Simulation summary

Calculations on Mg4In2N(110) surface (I41/amd) (4.6 Å slab) with DFT (LDA) yield a work function of 3.88 eV.
Calculations on the (11-20) surface of RuCoNi2 (P-6m2) (3.8 Å film) with DFT-PBEsol yield a surface energy of 2.87 J/m^2.
With DD-r2SCANH, we obtain for neutral V_{Zr} (site 2 of 2) in Hf3Zr2SSe9 (P3m1) (45-atom supercell) (remark: doubtful: the moment doesn't fit the electron count, so bands are partly filled on this k-mesh) a calculated E_LUMO − E_HOMO of 0.000 eV, a net spin magnetic moment per cell of 3 μ_B and a maximum atom-resolved spin moment of 0.401 μ_B.
With DFT-PBEsol, we obtain for V11Ru (C2/m) a DOS near EF (about ±0.4 eV) of 1.322 states/eV per atom.
With PBEsol+SOC, we obtain for a (100)-oriented film of BaYb2NiO5 (approximately 7 Å thick) (remark: 4f moments left out) a magnetization M of 0.08 μ_B/atom.
With DFT-PBEsol, we obtain for neutral V_{C} (site 6 of 8) in Ti3Si5C8 (Pm) (32-atom cell, μi = μi(pure element)) a formation energy E_f of 1.79 eV.
With HISS+SOC, we obtain for Sn2Ge3Se4Te(010) surface (Cm) (6.1 Å slab) an electron affinity χ of 3.98 eV.
With DFT (r2SCAN), we obtain for Ir_{Co} in CoAlSi (F-43m) (1 out of 8) a unit cell dimension a of 5.492 Å, an average of the 8 shortest interatomic distances from the doping site of 2.481 Å and a per-atom volume change ΔV/V0 of 2.129 %.
With DFT (r2SCAN), we obtain for Y5InAl4(110) surface (P4/mmm) (7.6 Å slab) a surface energy of 1.15 J/m^2.
With OFR2, we obtain for Cr3CAs (Cmcm) (remark: not the ground state) a DOS near EF (about ±0.4 eV) of 0.892 states/eV per atom, an electron spin polarization in an energy window around EF of 2.83 % and a maximum atom-resolved spin moment of 1.193 μ_B.
Calculations on the (100) surface of NbAuAl (I4mm) (8.9 Å film) with DFT (r2SCAN) yield a surface energy of 1.93 J/m^2.
Calculations on CoNi2Cu (I4/mmm) with SevenNet-l3i5 (machine-learned potential) (remark: without LO-TO splitting) yield a top zone-centre optical mode of 271 1/cm.